crystal & space group & method & result \\
\hline
Au$_{2}$Rb$_{6}$S & Pnnm, No. 58 & r²SCAN & average volume per atom 56.0 Å^3/atom \\
ScMgIr2 & Fm-3m & r²SCAN & C$_{abs}$/V of a small sphere in water (400–700 nm) 22 μm²/μm³; C$_{abs}$/V of a small sphere in water (700–1350 nm) 6.2 μm²/μm³ \\
CaLa2Ga6 & P6/mmm & r²SCAN & number of electrons in occupied 5d states per La atom 2.0; La 5d-band center vs. E$_{F}$ (occupied states) -1.83 eV; number of electrons in occupied 4f states per La atom 0.1; La 4f-band center vs. E$_{F}$ (occupied states) -1.51 eV; number of electrons in occupied 4s states per Ga atom 1.0; Ga 4s-band center vs. E$_{F}$ (occupied states) -6.69 eV \\
AlBiO$_{6}$Sr$_{3}$ & P2$_{1}$/c, No. 14 & r²SCAN & average volume per atom 14.8 Å^3/atom \\
tetragonal TlInTe2 & I4/mcm & r2SCAN+rVV10 shifted to the HSE06 gap & computed E$_{onset}$ − E$_{g}$ 0.62 eV; photon energy hν at the 10 per micron onset of direct absorption 2.08 eV; direct absorption coefficient at 589 nm 10 per μm; photovoltaic efficiency limit of a 0.5 μm film from direct optical transitions 15.9 % \\
BBa$_{3}$O$_{3}$Sb & P6$_{3}$/mmc, No. 194 & r2SCAN+rVV10 & hole eff. mass (ab plane) 4.5 m0; m*$_{h}$,∥c 0.27 m0 \\
CsLuMnO$_{3}$ & Cmcm, No. 63 & r2SCAN+U & largest local spin moment inside an integration sphere 3.79 Bohr magnetons \\
LuOs2Si2 & I4/mmm & r²SCAN & distance between the nearest osmium and silicon atoms 2.37 angstrom; distance between the nearest lutetium and osmium atoms 3.15 angstrom \\